DFT results

monoclinic La4SbO4I (C2/m, no. 12) | DD-r²SCANH with spin-orbit coupling | energy by which the lowest direct gap exceeds the band gap with the DD-r2SCANH functional: 0.09 eV
tetragonal Hf2W2MoTc2Zn (P4/mmm, no. 123) | r2SCAN | average volume per atom: 16 Å³ per atom
orthorhombic MnCoAl (Cmcm, no. 63) | r2SCAN | theoretical density: 6.34 g/cm^3 | energy above the convex hull of competing phases: 45 meV per atom | crystal binding energy relative to isolated atoms: 4.20 eV per atom | density of states at the Fermi energy: 0.26 per eV per atom
orthorhombic FeNi2 (511) (Cmmm, no. 65) | r2SCAN | surface energy σ: 2.5 J/m2